Task: estimate the PBEsol+D3(BJ) result for Tl at the Cd position in a sheet of CdBr<sub>2</sub> (1 in 12).
Answer: substitution energy E<sub>sub</sub> 1.26 eV

Task: estimate the DFT-r2SCAN result for monoclinic Zr<sub>5</sub>Sc<sub>3</sub>Fe<sub>2</sub>Co<sub>6</sub> [#5].
Answer: formation energy -0.28 eV/atom

Q: What does SevenNet-l3i5 (machine-learned potential) give for Al at the Pd position in cubic PdSe<sub>2</sub> [#205] (1 in 8)?
A: The substitution energy E<sub>sub</sub> is -0.87 eV.

Q: What does DFT-r2SCAN give for a neutral Al monovacancy (next to 3 Al, 12 Fe and 1 Nb) in trigonal NbFe<sub>8</sub>Al<sub>3</sub> [#156] (36-atom cell)?
A: The mean radial displacement of the defect's first coordination shell (positive outward) is -0.004 Å and the maximum host-atom displacement is 0.083 Å.

Task: estimate the rev-vdW-DF2 result for a neutral Sn monovacancy (site 1 of 2) in trigonal TiSnS<sub>4</sub> [#156] (36-atom cell) (remark: doubtful: the moment doesn't fit the electron count, so bands are partly filled on this k-mesh).
Answer: M<sub>tot</sub> per cell 0.750 μB and highest spin magnetic moment among all atomic sites 0.090 μB

Q: What does DFT-PBEsol give for the (11-20) surface of CdHg2ZnS4 [P3m1] (6.1 Å film)?
A: The E<sub>vac</sub> − E<sub>VBM</sub> is 5.91 eV.

Q: What does DFT-r2SCAN give for Pd at the Al position (site 3 of 3) in hexagonal WAl<sub>5</sub> [#182] (1 in 30) (remark: doubtful: the average over energy may be far from the value at the Fermi level itself, and can even change the other way)?
A: The DOS within ~0.4 eV of E<sub>F</sub> is 0.229 states/eV per atom.

Task: estimate the DFT (LDA) result for Cl at the S position in braggite (PdPt<sub>3</sub>S<sub>4</sub>) (1 in 16) (remark: doubtful: it includes the strain energy of another functional's geometry).
Answer: substitution energy E<sub>sub</sub> 1.25 eV

Task: estimate the DFT-HSE06 result for neutral Ir on the Li site in rhombohedral KLi<sub>6</sub>IrO<sub>6</sub> [#166] (28-atom cell).
Answer: DOS within ~0.4 eV of E<sub>F</sub> 0.010 states/eV per atom, M<sub>tot</sub> per cell 2 μB and highest spin magnetic moment among all atomic sites 0.609 μB

Q: What does DFT-r2SCAN give for neutral Se on the Te site (site 1 of 2) in trigonal ordered ZnS<sub>0.375</sub>Se<sub>0.375</sub>Te<sub>0.25</sub> [#156] (48-atom cell, from the pure elements)?
A: The defect formation enthalpy ΔH<sub>f</sub> is -0.86 eV.

Task: estimate the GAM result for the (100) surface of Ti2TaW2Mo4 [C2/m] (12.7 Å film).
Answer: DOS within ~0.2 eV of E<sub>F</sub> 0.922 states/eV per atom

Task: estimate the DFT-r2SCAN result for the (001) surface of ZrGa2Al3 [C2/c] (3.9 Å film).
Answer: DOS within ~0.2 eV of E<sub>F</sub> 0.404 states/eV per atom

Q: What does DFT (LDA) give for hexagonal Co<sub>6</sub>BSi<sub>2</sub> [#189] (remark: doubtful)?
A: The formation energy is -0.43 eV/atom.

Q: What does DFT-PBEsol give for rhombohedral CuGePSe [#160]?
A: The DOS within ~0.2 eV of E<sub>F</sub> is 0.180 states/eV per atom and the average electron speed at the Fermi level is 4.160 10⁵ m/s.

Task: estimate the DFT-r2SCAN result for a (11-20) slab of rhombohedral CaZnSbH [#166] (10.8 Å film).
Answer: calculated VBM–CBM gap 1.16 eV

Task: estimate the DFT-r2SCAN result for L12 TmIn<sub>3</sub>.
Answer: formation energy -0.46 eV/atom